Calculations on ZrCl (R$\bar{3}$m) with r2SCAN+D4 yield a net magnetic moment of 0.00 μB per atom.

Calculations on HgRbCs$_2$F$_5$ (Cmmm) with r2SCAN yield a net magnetic moment of 0.00 μB per atom.

With r2SCAN, we obtain for SmOCl (P4/nmm) (remark: 4f moments left out) a net magnetic moment of 0.00 μB per atom.

Calculations on MoVNbO$_8$ (Cm) with r2SCAN yield a net magnetic moment of 0.00 μB per atom.

Calculations on LiFe2NbO6 (Fdd2) with r2SCAN yield a net magnetic moment of 0.00 μB per atom.

With r2SCAN, we obtain for CrBa$_2$F$_6$ (I4/mmm) (remark: the magnetic order is undecided) a net magnetic moment of 0.44 μB per atom.

With r2SCAN+rVV10, we obtain for Be$_2$LiNaN$_2$ (I4/mcm) a net magnetic moment of 0.00 μB per atom.

Calculations on Cr$_3$TlS$_5$ (C2/m) with r2SCAN yield a net magnetic moment of 0.00 μB per atom.

With PBE, we obtain for Zr$_2$B$_2$H$_3$ (R$\bar{3}$m) a net magnetic moment of 0.00 μB per atom.

With r2SCAN+rVV10, we obtain for SnRbCsI$_6$ (P42$_1$2) a net magnetic moment of 0.00 μB per atom.

Calculations on BaO (P4/nmm) with r2SCANh yield a net magnetic moment of 0.00 μB per atom.

With r2SCAN, we obtain for ThBaAt$_6$ (R3) a net magnetic moment of 0.00 μB per atom.

Calculations on Be3BC (R-3m) with r2SCAN yield a net magnetic moment of 0.00 μB per atom.

With r2SCAN, we obtain for SnFe$_4$Lu (F$\bar{4}$3m) a net magnetic moment of 1.78 μB per atom.

With r2SCAN, we obtain for InAu$_2$Ca$_2$ (C2/c) a net magnetic moment of 0.00 μB per atom.

Calculations on Ni$_2$Te (P$\bar{3}$m1) with r2SCAN+rVV10 yield a net magnetic moment of 0.00 μB per atom.